Simulation summary

MoWO6 (space group Amm2), [010] axis strained by +3%, remaining dimensions unchanged | GGA-PBE | mean distance to the nearest neighbour 1.798 Å | shortest distance from Mo to its first shell of neighbours 1.738 Å | longest distance from Mo to its first shell of neighbours 1.907 Å
Co7Nb6 μ phase, +3% biaxial strain in (0001), no Poisson relaxation | GGA-PBEsol | mean distance to the nearest neighbour 2.524 Å | shortest distance from Nb to its first shell of neighbours 2.624 Å | longest distance from Nb to its first shell of neighbours 3.158 Å
Sc3InAl2N6 (space group P4mm), +1.6% biaxial strain in the (001) plane, other dimensions held | GGA-PBE | mean distance to the nearest neighbour 2.089 Å | shortest distance from N to its first shell of neighbours 2.037 Å | longest distance from N to its first shell of neighbours 2.489 Å
AlSc3O6 (space group R3), with the lattice vectors of Ga3AlO6 | GGA-PBE | mean distance to the nearest neighbour 1.900 Å | mean distance from the Sc site to its 6 nearest neighbours 2.061 Å